DFT results

With DFT-PBE, we obtain for Cs$_4$PdNiBi$_4$ (C2/m, monoclinic) a calculated band gap of 0.21 eV.

With WC+SOC, we obtain for TaGe2 (I4/mmm) (at 3 GPa) a calculated band gap of 0.00 eV. As measured, TaGe2 (C40, P6222) at ambient pressure has a band gap of 0 eV (a metal, no gap).

Calculations on Si$_4$Ge$_3$Sn (Pm, monoclinic) (+0.75% (100) biaxial strain) with HSEsol (remark: doubtful: the step to a band edge, which was taken from another method's bands, may not hold here) yield a calculated band gap of 0.00 eV.

Calculations on Hf$_2$Ag (I4/mmm, tetragonal) (+3% (001) biaxial strain) with CHGNet 0.3.0 (machine-learned potential) (remark: doubtful: it relaxed to a cell whose proportions differ from the given one's by over 8%) yield an atomic volume of 20.7 Å3/atom.